{"compound": "Nd-Cu-Ag-Pb compound Nd2CuAgPb2", "space_group": "P3m1, no. 156", "method": "DFT (PBEsol)", "remark": "4f moments left out", "magnetization M [μB/atom]": 0.00}
{"compound": "copper titanium telluride (Cu4TiTe4)", "space_group": "P-43m, no. 215", "method": "HSE06 hybrid DFT", "computed E_g (direct) [eV]": 1.73}
{"compound": "rock-salt caesium hydride", "method": "r²SCANh", "magnetization M [μB/atom]": 0.00}
{"compound": "Tl8Si3Te3Se7", "space_group": "P1, no. 1", "method": "r²SCAN+rVV10", "computed E_g (direct) [eV]": 1.51}
{"compound": "InGeAsO6", "space_group": "P312, no. 149", "method": "r²SCAN+rVV10", "formation energy from the elements [eV per atom]": -1.76}
{"compound": "barium lanthanum antimonide (Ba2La6Sb7)", "space_group": "Fm-3m, no. 225", "method": "r2SCAN meta-GGA", "volume [A^3/atom]": 39.4}
{"compound": "rock-salt calcium monotelluride", "space_group": "Fm-3m, no. 225", "method": "r²SCAN+rVV10", "magnetization M [μB/atom]": 0.00}
{"compound": "barium nickel boride (BaNi12B6)", "space_group": "R-3m, no. 166", "system": "(02-21) facet, treated as non-magnetic", "method": "r2SCAN meta-GGA", "surface formation energy [J/m^2]": 1.94}
{"compound": "GaP incorporating 50% InP and 10^18.9 magnesium atoms per cm³, grown at 1000 °C with anion share 0.8 under a hydrogen pressure of 10^−2 bar and subsequently heat-treated at 500 °C", "method": "VASP (PBEsol)", "log₁₀ of the free-hole density n_h in cm⁻³": 18.90, "base-10 logarithm of the equilibrium solubility in cm⁻³": 19.19, "dopant chemical potential relative to saturation [eV]": -0.0957}
{"compound": "Gd2PtAl4Si2", "space_group": "I4/mmm", "method": "r2SCAN meta-GGA", "computed band gap [eV]": 0.00}
{"compound": "lanthanum scandium germanide (LaScGe)", "space_group": "I4/mmm, no. 139", "method": "r2SCAN meta-GGA", "formation energy from the elements [eV per atom]": -0.83}
{"compound": "SnGe2S6", "space_group": "Ccce", "method": "vdW-DF3-opt2", "volume [A^3/atom]": 23.2}
{"compound": "TlGeI3", "space_group": "Pnma, no. 62", "method": "r²SCAN+rVV10", "formation energy from the elements [eV per atom]": -0.48}
{"compound": "Ag–Si(110) junction with interfacial hydrogen", "method": "DFT (PBEsol)", "log10 DOS at mid-gap [per eV and cm²]": 14.01, "W_sep [J/m^2]": 0.335}
{"compound": "KBiO2", "space_group": "C2/c", "method": "r²SCAN+rVV10", "ρ_calc [g/cm^3]": 6.31, "formation energy with respect to competing phases [meV/atom]": -46, "cohesive energy [eV per atom]": 3.84}
{"compound": "cesium cadmium oxide (Cs2Cd2O3)", "space_group": "C2/m, no. 12", "method": "r²SCAN+rVV10", "formation energy from the elements [eV per atom]": -1.30}
{"compound": "Li3AlS3", "space_group": "C2/c", "method": "r²SCAN+rVV10", "volume [A^3/atom]": 17.8}
{"compound": "potassium pentafluorotellurate(IV)", "space_group": "Pbcm, no. 57", "method": "r2SCAN meta-GGA", "formation energy from the elements [eV per atom]": -2.58}
{"compound": "Gd-Ru-Al compound Gd2Ru2Al", "space_group": "C2/c, no. 15", "method": "r2SCAN meta-GGA", "formation energy from the elements [eV per atom]": -0.45}
{"compound": "Ba3Pt2", "space_group": "P-3m1", "method": "r²SCAN+rVV10", "formation energy from the elements [eV per atom]": -0.70}
{"compound": "gold rhodium fluoride (AuRhF6)", "space_group": "R-3, no. 148", "method": "r2SCAN meta-GGA", "volume [A^3/atom]": 13.0}
{"compound": "calcium palladium hydride (Ca2PdH4)", "space_group": "I4/mmm, no. 139", "system": "(102) facet", "method": "r²SCAN+rVV10", "surface formation energy [J/m^2]": 0.81}
{"compound": "CsAu3Sn4", "space_group": "P-3m1", "method": "DFT (PBE)", "formation energy from the elements [eV per atom]": -0.20}
{"compound": "SiC: 4H-SiC with 2 C and 3 O added, in charge state −1, structure 61dc9d", "method": "Our DFT code (PBEsol)", "ΔE vs. initial structure [eV]": 0.42}